{"compound": "the reaction Ru(CH2CHCHCH2)(CO)3* → Ru(CH2CHCHCH2)(CO)2* + CO* on Ru(0001) precovered with 10.1 O per nm²", "system": "1.59 nm² cell", "method": "r2SCAN+rVV10//rev-vdW-DF2", "remark": "the same calculation in rev-vdW-DF2 missed its lab check on clean surfaces' barriers; the barrier may be too high, as the path starts above the reactants' lowest state; the saddle has no imaginary mode on a rigid slab", "apparent activation barrier, referenced to the gas-phase reactant [eV]": -1.73}